First-principles data

- GeBiSbTe4 (R3m, rhombohedral): PBE (remark: doubtful: it includes the strain energy of another functional's geometry) formation energy per atom -0.1 eV/atom
- Al3GaP4 (P-43m): PBEsol formation energy per atom -0.5 eV/atom
- Ag4Cu4Zn3Cd (Pmm2): optB88-vdW (remark: doubtful: it includes the strain energy of another functional's geometry) formation energy per atom 0.1 eV/atom
- SnTiS2Se2 (P2/m, monoclinic): LDA formation energy per atom -0.8 eV/atom
- AlInAsSb (R3m, rhombohedral): LDA (remark: doubtful: it includes the strain energy of another functional's geometry) formation energy per atom -0.2 eV/atom
- GeZrO4 (Cmmm, orthorhombic): MACE-MPA-0+D3(BJ) (machine-learned potential) formation energy per atom -2.6 eV/atom
- 6R-CaGe2 (R-3m, rhombohedral): LAK (remark: doubtful: it includes the strain energy of another functional's geometry) formation energy per atom -0.4 eV/atom
- ZrMoN2 (P-6m2): PET-OMat-S (machine-learned potential) formation energy per atom -0.9 eV/atom
- AgP2VSe6 (C2, monoclinic), 2D slab, 1 layer thick: LDA (remark: doubtful: it includes the strain energy of another functional's geometry) formation energy per atom -0.2 eV/atom
- InCoZr6Sb (P-62m, hexagonal): LDA (remark: doubtful: it includes the strain energy of another functional's geometry) formation energy per atom -0.5 eV/atom
- TiHfPb2O6 (I4/m, tetragonal): PBE formation energy per atom -2.4 eV/atom
- WHfO5 (Pmm2, orthorhombic): RPBE formation energy per atom -2.5 eV/atom
- W2Ti (Fmmm, orthorhombic): PBE formation energy per atom 0.0 eV/atom
- InSbSe3 (R3m, rhombohedral), 2D slab, 1 layer thick: PBEsol+D3(BJ) formation energy per atom -0.3 eV/atom
- TiZr3S8, 2D slab: r2SCAN formation energy per atom -1.7 eV/atom
- GaInS2 (P63mc, hexagonal), 2D slab, 1 layer thick: optB88-vdW (remark: doubtful: it includes the strain energy of another functional's geometry) formation energy per atom -0.6 eV/atom
- Sn3S2Se4 (Cm): PET-OMat-S+D3(BJ) (machine-learned potential) formation energy per atom -0.4 eV/atom
- ScGe2SbS5 (P3m1, trigonal), 2D slab, 1 layer thick: revTPSS (remark: doubtful: it includes the strain energy of another functional's geometry) formation energy per atom -0.7 eV/atom
- SnZn2O4 (Pbam, orthorhombic): MACE-MPA-0 (machine-learned potential) formation energy per atom -1.6 eV/atom
- Cd2SrSb2 (P-3m1, trigonal): PBE formation energy per atom -0.5 eV/atom
- Sn4Se7S (P1, triclinic): r2SCAN formation energy per atom -0.4 eV/atom
- In16Se11S (Pm, monoclinic): LDA formation energy per atom -0.4 eV/atom
- PdPtFe2 (Cmmm, orthorhombic): r²SCAN+rVV10 (remark: doubtful: it includes the strain energy of another functional's geometry) formation energy per atom -0.2 eV/atom
- SnHf3Ca4O12 (P-1, triclinic): SevenNet-l3i5+D3(BJ) (machine-learned potential) formation energy per atom -3.2 eV/atom